Q: What does PBEsol give for a 2D sheet of WMoTeS<sub>3</sub> (remark: doubtful: it includes the strain energy of another functional's geometry)?
A: The E<sub>mix</sub> (reference: WMoS<sub>4</sub> and WMoTe<sub>4</sub> sheets of the same type) is 19.28 meV/atom.